First-principles data

a-In–Ga–Zn–O with cation ratio In:Ga:Zn = 3:1:1, O atom (bonded to 3 In; 3.80 Å from the defect) at an O vacancy (charge +2; the missing O was bonded to 3 In; nearest metals In at 2.1 Å, In at 2.2 Å, In at 2.3 Å, In at 3.2 Å and In at 3.3 Å); DFT-r2SCAN (remark: such values missed their lab check; a learned potential made the glass); ¹⁷O quadrupole coupling C_Q (eQV_zz/h): 5.48 MHz; asymmetry η_Q of the quadrupole coupling tensor: 0.44
Al3YN4 (Cm), Cu_Y center, atomically ordered alloy; r2SCAN with HSE06 band edges (remark: this method missed its lab check on levels); ZPL energy for electron capture by the 0 charge state: 1.91 eV; lattice relaxation energy for electron capture by the 0 charge state: 0.42 eV; mean energy of the phonons coupled to electron capture by a center of charge 0: 74 meV; lower bound on the Huang–Rhys factor S for electron capture in charge state 0: 5.7; classical activation energy for non-radiative electron capture by a centre of charge 0: 1.31 eV; PL FWHM (300 K, electron capture, initial charge 0): 0.44 eV
gaseous SiMe2Cl2, name: dichlorodimethylsilane; r2SCAN-D4//ωB97X-D3(BJ) (remark: not checked against measurements); vertical IP: 10.26 eV; ionization energy (adiabatic): 9.92 eV
bcc W(110) / Mo-terminated A15 Mo3Al(001) junction, lowest layer listed first, 14 and 4 surface cells matched, strain within 2.6%, close-packed rows parallel; LAK + Landauer transport (remark: the same calculation in r2SCAN missed its lab check on sharp joins of pure metals; an idealized interface; may not be converged); area-specific resistance: 2.56 fΩ m²; R̄ (incident from bottom W): 65.6 %; average electron reflection probability on incidence from the upper Mo3Al: 58.5 %; areal Landauer conductance: 0.2426 ×10¹⁵ S/m²
wurtzite-phase ZnO(0001) hydroxylated to a coverage of 5.6 bridge-bonded OH per nm², inhibitor layer of (dimethylamino)trimethylsilane (bound by SiMe3(NMe2) + H* → SiC3H9* + C2H7N), surface cell area 1.44 nm²; optB88-vdW//r2SCAN+rVV10 (remark: r2SCAN+rVV10 missed its lab check on layers' densities and losses; this layer may not form); differential adsorption reaction energy per molecule, 0 → 0.7 molecules/nm² (negative = exothermic): -1.02 eV; differential adsorption reaction energy per molecule, 0.7 → 1.4 molecules/nm² (negative = exothermic): -1.10 eV; differential adsorption reaction energy per molecule, 1.4 → 2.1 molecules/nm² (negative = exothermic): -1.21 eV; differential adsorption reaction energy per molecule, 2.1 → 2.8 molecules/nm² (negative = exothermic): -1.30 eV; differential adsorption reaction energy per molecule, 2.8 → 3.5 molecules/nm² (negative = exothermic): 0.74 eV
the gas-phase ion-pair formation e⁻ + Sc(SiH3)Cl2 → Sc(SiH3)Cl⁺ (rearranged) + Cl⁻ + e⁻; PBE0-D3(BJ)//ωB97X-D3(BJ) (remark: not checked against measurements); thermodynamic threshold energy at 0 K: 8.24 eV
gas-phase reaction W(NtBu)2(NH2)2 → W(NtBu)2(NH2) + NH2; a collision-limit estimate on PBE0-D3(BJ) (remark: not checked against measurements); upper-bound log10 k(p→∞) at 200 °C, with k in s⁻¹: -24.6; upper-bound log10 k(p→∞) at 300 °C, with k in s⁻¹: -17.1; upper-bound log10 k(p→∞) at 400 °C, with k in s⁻¹: -11.8
initially bare W(110), after adsorbing 10.6 F per nm², removal of one surface atom as WF4(g), 0.85 nm² cell; r2SCAN+rVV10 (remark: not checked against measurements; an upper bound); E_removal (easiest site found, any ligands from the surface): 7.51 eV
Zr3O (R-3c); optB88-vdW//rev-vdW-DF2 (remark: not checked against measurements); Gibbs free energy of formation at 200 °C from solid Zr and O2 gas at 1 bar (harmonic approximation): -1.376 eV atom⁻¹; Gibbs free energy of formation at 300 °C from solid Zr and O2 gas at 1 bar (harmonic approximation): -1.348 eV atom⁻¹; Gibbs free energy of formation at 400 °C from solid Zr and O2 gas at 1 bar (harmonic approximation): -1.321 eV atom⁻¹
gas-phase dissociative electron attachment e⁻ + SiCl2(NCMe) → SiCl2⁻ + MeCN, NCMe: acetonitrile; CCSD(T)//ωB97X-D3(BJ) (remark: not checked against measurements); thermodynamic threshold energy at 0 K: -0.77 eV
a-In–Ga–Zn–O with cation ratio In:Ga:Zn = 4:2:3, Zn atom (bonded to 4 O; 3.38 Å from the defect) at interstitial H (charge -1; as a hydroxyl; nearest metals Zn at 2.4 Å, Ga at 2.5 Å, Zn at 3.0 Å, In at 3.2 Å and Ga at 3.3 Å); DFT-r2SCAN (remark: such values missed their lab check; a learned potential made the glass; it may ionize in a larger cell; metals trap two of the electrons, and in HSE06 such forms are almost never as stable as charge +1; includes a lasting rearrangement of the glass); electric quadrupole interaction constant C_Q(⁶⁷Zn): 15.4 MHz; asymmetry η_Q of the quadrupole coupling tensor: 0.20
gaseous Ga(allyl)Me, name: (allyl)(methyl)gallium; binary-encounter-Bethe (BEB) theory on Hartree-Fock orbitals with an ωB97M-V threshold (remark: not checked against measurements); peak electron-impact total ionization cross section (TICS): 13.9 Å²; electron ionization (EI) cross-section peak energy: 70 eV
Ga3≡N• dangling bond near the SiO2/polar Al0.25Ga0.75N interfaces, 0.9 Å into the Al0.25Ga0.75N from interface 2, the N face, (000-1), of Al0.25Ga0.75N against SiO2, total charge 0, reaction: N• + H2 → N-H + H; r2SCAN + transition-state theory with a kT/h prefactor (remark: one path at one site in one model; a route with other bond changes is lower; a higher saddle may be missing; not checked against measurements); log10(k_f/s⁻¹) with zero-point energy correction at 125 °C: -2.0; log10(k_f/s⁻¹) with zero-point energy correction at 400 °C: 4.3; log10 of the reverse-reaction rate per second with zero-point vibrational energy correction, 125 °C: -5.7; log10 of the reverse-reaction rate per second with zero-point vibrational energy correction, 400 °C: 2.1
low-density non-crystalline InGaZnO4 (mass density 4.75 g/cm³), In atom (with a share of the trapped electrons; neighbours O at 2.13, 2.14, 2.18 and 2.19 Å; nearest metal Ga at 2.66 Å; 2.27 Å from the defect) at an O vacancy holding one H (charge -1; as H on metal; the missing O was bonded to 1 In and 2 Ga; nearest metals Ga at 1.6 Å, Ga at 1.8 Å, In at 2.3 Å, Zn at 3.2 Å and Zn at 3.2 Å); LAK on r2SCAN geometries (remark: such values missed their lab check, which had only other elements; a learned potential made the glass; metals trap two of the electrons, and in HSE06 such forms are almost never as stable as charge +1); indium-115 quadrupolar coupling C_Q: 236 MHz; asymmetry η_Q of the quadrupole coupling tensor: 0.26
F⁻-mediated splitting of Si(OH)F2-OSiH3 (SiO2 model cluster) at its Si–O bond under aqueous conditions, no further explicit waters, etchant at 1 mol/L, associative path; LC-ωPBE-D3(BJ)/SMD//B3LYP-D4 (remark: this method missed its lab check; the change with temperature is unreliable; with so few waters the separated reactants lie too high, so the etchant seems too reactive); log₁₀(k_TST/s⁻¹) per bond (80 °C, [etchant] = 1 M): -1.7
gaseous GaH3; rev-vdW-DF2//r2SCAN+rVV10 (remark: only r2SCAN+rVV10 has a lab check's verdict); ΔE_dim per dimer, negative when the dimer is bound: -1.16 eV